{"formula": "hexagonal La2O3", "sg": "P-3m1", "case": "point defect Va(La), spin magnetic moments of 1 and 0 μB in charge states 0 and -1, respectively, metastable in charge state -1", "xc": "HISS", "remark": "the same atoms are lower as another defect; such barriers missed their lab check, and real ones can be far lower", "E_b,n (classical, CC diagram, q = 0 before capture) [eV]": 1.19, "Marcus barrier for electron capture in charge state 0 [eV]": 1.17}
{"formula": "gaseous HfF4(PMe3)", "case": "name: tetrafluoro(trimethylphosphine)hafnium", "xc": "B2GP-PLYP-D3(BJ)//ωB97X-D3(BJ)", "remark": "not checked against measurements", "vertical ionisation energy (VIE) [eV]": 9.90, "adiabatic ionisation potential (AIP) [eV]": 8.50}
{"formula": "O-loss channel forming BiF⁻ in DEA to gaseous BiOF", "xc": "r2SCAN-D4//ωB97X-D3(BJ)", "remark": "not checked against measurements", "thermodynamic threshold energy at 0 K [eV]": 2.32}
{"formula": "amorphous In-Ga-Zn oxide (In:Ga:Zn = 2:1:1)", "case": "O atom (bonded to 3 In and 1 Zn; 2.84 Å from the defect) at an O vacancy (charge 0; the missing O was bonded to 4 In; nearest metals In at 1.7 Å, In at 1.9 Å, In at 2.4 Å, In at 2.7 Å and In at 3.6 Å)", "xc": "r²SCAN", "remark": "not checked against measurements; a learned potential made the glass; with the core hole its sign may differ", "initial-state O 1s core-level shift (CLS) from the mean O binding energy in the defect-free film [eV]": 0.46, "initial-state chemical shift of the O 1s XPS binding energy from the same atom's defect-free value [eV]": 0.20}
{"formula": "clean tungsten (110) surface", "case": "reaction [S]* + Hf(OiPr)4 → OiPr* + [S]Hf(OiPr)3 (Hf(OiPr)4 = tetraisopropoxohafnium) at a full inhibitor layer of butanethiol (bound by BuSH → C4H9* + S* + ½ H2; 2.7 per nm²), less one molecule per cell,, 1.48 nm² supercell", "xc": "rev-vdW-DF2//r2SCAN+rVV10", "remark": "not checked against measurements", "ΔE_r for non-interacting reactants going to non-interacting products [eV]": 3.70}
{"formula": "a vacancy of W in free-standing monolayer WS2 (2H) under 2% biaxial tension", "xc": "HSE06", "stable charge state at midgap Fermi level [e]": 0.00, "highest accessible stable charge state q [e]": 0.00, "q_min (stable charge states) [e]": -1}
{"formula": "cubic intermetallic RuAl", "sg": "Pm-3m", "case": "[1-10]-oriented step edge on the (110) face, stepped (2 2 -1) surface, 6.0 Å terraces separated by unreconstructed monolayer-high steps, edge termination favored by PBEsol at the middle of the chemical potential range, least coordinated site Al with 7 neighbors, 0.5 Al atoms per period above the bulk-plus-terrace count, evaluated for the Ru atom having 11 neighbors in a 3.09 Å radius", "xc": "GGA-PBEsol", "outward relaxation perpendicular to the vicinal surface relative to the bulk-terminated position [angstrom]": 0.05, "mean bond-length relaxation (d − d_bulk)/d_bulk [%]": 0.1, "occupied d-band center relative to the Fermi level [eV]": -1.96}
{"formula": "a-Si3N4 with 4.3 NH2/nm² and 4.3 NH/nm²", "case": "C atom (bonded to 3 H and N; one of 8 alike) of intact adsorbed Ti(NMe2)4, 0.86 nm⁻² coverage", "xc": "r2SCAN+rVV10", "remark": "one small patch, and a learned potential made the glass; the surface is metastable, as it has a lower form; partly dissociated, with a bond stretched by over 18%; a bond of the surface opens", "shortest C-H bond distance [angstrom]": 1.09, "d_max(C–H) [angstrom]": 1.10, "d(C–N) [angstrom]": 1.45, "height along the surface normal, measured from the adsorbate-free slab's topmost heavy atom [angstrom]": 1.4}
{"formula": "α-cristobalite SiO2(101) with 4.9 single silanols per nm²", "case": "reaction O-AlMe(OiPr)* + O → O-Al(OiPr)(CH2)* + OH (hydrogen abstraction by a radical; following O-H* + AlMe2(OiPr) → O-AlMe(OiPr)* + CH4; the grafted Al is bonded to one O and one OH of the surface), 1.63 nm² cell", "xc": "r2SCAN+rVV10", "q_Bader of the reacting C atom at the TS [e]": -0.76, "q_Bader of the reacting H atom at the TS [e]": 0.16, "q_Bader of the reacting O atom at the TS [e]": -0.23}
{"formula": "amorphous In-Ga-Zn oxide (In:Ga:Zn = 1:1:2)", "case": "O atom (neighbours Zn at 1.90 Å (which has 2 O), Ga at 1.97 Å (5 O), Zn at 2.07 Å (3 O), Zn at 2.16 Å (5 O); 2.45 Å from the defect) at an O vacancy holding one H (charge 0; as H on metal; the missing O was bonded to 1 Ga and 3 Zn; nearest metals Zn at 1.8 Å, Ga at 1.8 Å, Zn at 2.9 Å, Zn at 3.4 Å and Zn at 3.4 Å)", "xc": "r²SCAN", "remark": "not checked against measurements; a learned potential made the glass; this form is never the stable one in HSE06", "Fermi contact coupling A_iso of ¹⁷O [MHz]": -35.8, "smallest-magnitude ¹⁷O A-tensor principal component [MHz]": -26.5, "¹⁷O hyperfine principal value (intermediate in magnitude) [MHz]": -26.7, "largest-magnitude principal value of the ¹⁷O hyperfine tensor [MHz]": -54.2}
{"formula": "anatase TiO2", "case": "Al(Ti)–Va(O) complex, ground-state configuration in each charge state", "xc": "HSE06", "remark": "an unsure charge correction; not checked against measurements", "change in defect formation energy at +1.5% volumetric strain under hydrostatic deformation, charge state +1, Fermi level at the VBM [meV]": -101, "formation energy at +2% (001) biaxial strain relative to the unstrained crystal, charge state +1, Fermi level at the valence band maximum [meV]": -124, "change in defect formation energy at +1% strain under uniaxial stress along [100] for charge state +1, most favorable orientation, Fermi level at the VBM [meV]": -104}
{"formula": "polar orthorhombic (Pca21) ZrO2 with Sr on 6.25% of the cation sites and compensating vacancies on 3.12% of the O sites", "case": "(001) film at -2% biaxial strain, one quasi-random Zr30Sr2O62 cell", "xc": "GGA-PBEsol", "remark": "not checked against measurements", "unit-cell dimension a [angstrom]": 5.173, "cell length b [angstrom]": 4.955, "lattice constant c [angstrom]": 5.194}